{"compound": "monoclinic BaGe(AsO₄)₂", "space_group": "C2/m", "system": "(101) face", "method": "DFT (r2SCAN)", "γ_surf [J m-2]": 0.68}
{"compound": "monoclinic RuGa₁₅Ge₄Sb₈Te₄", "space_group": "Cm", "system": "(310) face", "method": "r2SCAN+rVV10", "γ_surf [J m-2]": 0.75}